Simulation summary

tetragonal TiSiCN in P4/mmm by PBEsol -> average volume per atom 9.2 Å3/atom